First-principles data

Fm-3m Cu(100) on Pca21 ZrO2(110), fit 3 by r2SCAN+rVV10 (remark: this method failed a lab check: work of separation) => work of separation 1.52 J/m²
Ir (111) bonded to corundum-structured Ga2O3 (01−12) by r2SCAN+rVV10 => spacing 2.05 Å
P-4m2 InGaAs2 (112) [zincblende (110)] covered by Fm-3m PrH2 (111) by r2SCAN+rVV10 (remark: this method failed a lab check: work of separation) => work of separation 1.36 J/m²
WS2 monolayer on a Ru (10-10) electrode by r2SCAN+rVV10 => unrelaxed work of separation 1.64 J/m², spacing 2.23 Å, work function of the contact 4.83 eV, change of vacuum level on adding the sheet -0.143 eV